First-principles data

At the r2SCAN+rVV10 level, the (110) Si$_{4}$TaW surface (P4/mmm) shows a surface energy of 2.68 J m-2.
At the PBEsol level, the (21-31) surface of SrAg4Au (P-6m2) shows a surface energy of 0.95 J m-2.
At the r²SCAN level, the (10$\bar{1}$2) GeOTm surface (P6$_{3}$mc) (remark: may be polar) shows a surface energy of 1.22 J m-2.
At the r²SCAN level, the (010) ordered Ge$_{0.25}$Si$_{0.75}$ surface (Pna2$_{1}$) shows a surface energy of 1.34 J m-2.
At the r²SCAN level, the (010) surface of SnGeO4 (Cmmm) shows a surface energy of 1.32 J m-2.
At the r2SCAN+rVV10 level, the (111) Bi$_{2}$InLi$_{3}$ surface (I$\bar{4}$2d) shows a surface energy of 0.50 J m-2.
According to r²SCAN, the (210) GaIrO$_{6}$Te surface (P4$_{2}$nm) has a surface energy of 1.32 J m-2.
According to r2SCAN+rVV10, the (321) AsCs$_{2}$Te$_{3}$Tl surface (P2$_{1}$3) has a surface energy of 0.31 J m-2.
According to r2SCAN+rVV10, the (112) GeSSeSn surface (Pmc2$_{1}$) has a surface energy of 0.48 J m-2.
At the r²SCAN level, the (11$\bar{2}$4) BeMoO$_{4}$ surface (P3$_{1}$21) (remark: perhaps lowered by a distortion) shows a surface energy of 0.51 J m-2.
According to r²SCAN, the (10$\bar{1}$2) C$_{2}$SiTi surface (P3m1) (remark: may be polar) has a surface energy of 2.33 J m-2.
At the r²SCAN level, the (01$\bar{1}$) GeH$_{2}$K$_{2}$ surface (P$\bar{1}$) shows a surface energy of 0.15 J m-2.
According to r²SCAN, the (11$\bar{2}$0) AlCNSi surface (P3m1) has a surface energy of 2.66 J m-2.
At the r2SCAN+rVV10 level, the (041) surface of TaTe5 (Cmcm) shows a surface energy of 0.19 J m-2.
At the r²SCAN level, the (001) Cs$_{2}$Se$_{3}$V surface (C2/m) shows a surface energy of 0.16 J m-2.
At the PBEsol level, the (116) ordered Hf$_{0.5}$Zr$_{0.5}$Ga$_{3}$ surface (I4mm) shows a surface energy of 1.36 J m-2.
At the r²SCAN level, the (411) surface of Mg4P6N12Te (I-43m) (remark: may be polar) shows a surface energy of 2.09 J m-2.
According to r²SCAN, the (121) surface of TaNb6Al (Pmm2) has a surface energy of 2.42 J m-2.
According to r²SCAN, the (111) Be$_{7}$Cu$_{2}$SnTe$_{10}$ surface (P$\bar{4}$2$_{1}$m) (remark: may be polar) has a surface energy of 0.41 J m-2.
According to r²SCAN, the (100) O$_{2}$Sc$_{5}$Tl$_{2}$ surface (P4/mmm) has a surface energy of 1.23 J m-2.
At the r²SCAN level, the (211) surface of HfTaNi (P4/mbm) (no spin) shows a surface energy of 2.30 J m-2.
According to r²SCAN, the (110) surface of Th3P4-type Ti3N4 (I-43d) has a surface energy of 1.82 J m-2.
According to r2SCAN+rVV10, the (101) Br$_{5}$Sn$_{2}$Tl surface (P2$_{1}$/c) (remark: perhaps lowered by a distortion) has a surface energy of 0.28 J m-2.
At the r2SCAN+rVV10 level, the (010) ordered Mg$_{0.25}$Cd$_{0.75}$Te surface (Amm2) shows a surface energy of 0.47 J m-2.